CsRbIn2O2 (Cm), neutral In vacancy (site 2 of 2), 36-atom cell, from the pure elements
functional: r2SCAN
formation energy: 1.57 eV

trigonal CsGaBiH (P3m1, #156), (112̄0) surface plane, 9.1 Å thin film
functional: PBEsol
electron affinity: 2.63 eV

orthorhombic ZrNbSb (Pnma, #62), point defect V_Zr×, 24 atoms per supercell, pure elements as reference
functional: HSE06
remark: doubtful: it includes the strain energy of another functional's geometry
formation energy: 2.58 eV

orthorhombic Cd₆SSe₂Te₃ (C222, #21), point defect Fᵢ×, 24 atoms per supercell, pure elements as reference
functional: SevenNet-0 (machine-learned potential)
formation energy: -2.59 eV

V2Co2Au (P4/mbm), (100) surface, 13.6 Å film
functional: PBEsol
mean distance to the nearest neighbour: 2.415 Å
distance between the film's outermost nuclei: 12.09 Å
shortest distance between two atoms: 2.297 Å

monoclinic Hf₂Zr₂S₃O₃ (Cm, #8)
functional: MACE-MPA-0 (machine-learned potential)
elastic Debye temperature: 311.3 K

monoclinic In₃Se₂S (C2/m, #12), point defect Se_S×, 36 atoms per supercell, pure elements as reference
functional: r2SCAN+D3(BJ)
formation energy: 0.21 eV

monoclinic KSnH (P2₁/m, #11), (010) surface plane, 13.7 Å thin film
functional: sX-LDA
electron affinity: 2.64 eV

monoclinic HfSe₃ (P2₁/m, #11), point defect Cd_Se (site 2 of 3), 1/24 substitution
functional: r2SCAN+D3(BJ)
substitution energy: 0.14 eV

Sn3Si7 (Imm2)
functional: LDA
density of states within about 0.4 eV of the Fermi level: 0.109 states/eV per atom

Sc3Ga2N5, (001) film, about 8 Å thick ({110} on the underlying cubic axes), with P for the outermost N
functional: MVS
work function: 4.43 eV

diamond cubic Sn, point defect Nb_Sn, 1/32 substitution
functional: TM
remark: doubtful: it includes the strain energy of another functional's geometry
substitution energy: 3.50 eV

MgGa (P-6m2), Si substituting for Ga, 1 in 18
functional: r2SCAN
remark: doubtful
density of states within about 0.4 eV of the Fermi level: 0.320 states/eV per atom

tetragonal Pb₇SeTe₆ (I4/mmm, #139), point defect V_Pb× (site 3 of 4), 28 atoms per supercell, pure elements as reference
functional: LDA
remark: doubtful: it includes the strain energy of another functional's geometry
formation energy: 1.75 eV

orthorhombic Ag₂GeSSe₂ (Cmc2₁, #36), (010) surface plane, 10.7 Å thin film
functional: r2SCAN+rVV10
surface energy: 0.35 J/m²

tetragonal URhGa₅ (P4/mmm, #123)
functional: PBEsol
density of states within about 0.4 eV of the Fermi level: 0.918 states/eV per atom